harmonic transition-state theory on rev-vdW-DF2 gives the reaction chd* → cyclo[CH2CHCHCHCHCH]* + H* on Rh(111) precovered with 3.0 PF3 per nm² (1.01 nm² cell, chd: 1,3-cyclohexadiene) (remark: this method missed its lab check on clean surfaces' barriers; any barrier to entering the layer is left out; the saddle is mainly another motion than the bond's breaking; may be too fast, as any rise to the separated fragments isn't counted) a common logarithm of the reaction probability per surface collision from the gas phase at 300 °C, layer blocking not included of 0.0.
harmonic transition-state theory on optB88-vdW//rev-vdW-DF2 gives the reaction Ir(EtCp)(cod)* → Ir(cyclo[C(CHCH3)CHCHCHCH])(cod)* + H* on Ir(111) precovered with 5.6 CO per nm² (1.61 nm² cell, cod: 1,5-cyclooctadiene) (remark: the same calculation in rev-vdW-DF2 missed its lab check on clean surfaces' barriers; the barrier may be too high, as the path starts above the reactants' lowest state; any barrier to entering the layer is left out; only an estimate, as no saddle converged; may be too fast, as any rise to the separated fragments isn't counted) a common logarithm of the reaction probability per surface collision from the gas phase at 300 °C, layer blocking not included of -0.5.
harmonic transition-state theory on rev-vdW-DF2 predicts that dissociation of adsorbed HCOOH into adsorbed HCO and OH on Mo(110) with 2.3 cyclopentadienyl (Cp) per nm² already adsorbed (lateral cell area: 1.75 nm²) (remark: this method missed its lab check on clean surfaces' barriers; any barrier to entering the layer is left out) has a common logarithm of the reaction probability per surface collision from the gas phase at 300 °C, layer blocking not included of 0.0.
harmonic transition-state theory on optB88-vdW//rev-vdW-DF2 predicts that the decomposition of CH3OH* to CH3O* + H* over Ru(0001) in the presence of coadsorbed cyclopentadienyl (Cp) at 1.3 nm⁻² (lateral cell area: 1.59 nm²) (remark: the same calculation in rev-vdW-DF2 missed its lab check on clean surfaces' barriers; any barrier to entering the layer is left out) has a common logarithm of the reaction probability per surface collision from the gas phase at 300 °C, layer blocking not included of -1.4.